According to GGA-PBEsol, FrScSe2 [No. 166] has a frequency of the lowest Γ-point optical mode (negative values denote imaginary frequencies) of 52.35 cm^-1, an average electronic part of the relative permittivity of 7.239, a static refractive index n(0) averaged over directions of 2.691 and a birefringence Δn (n_e − n_o) of -0.224.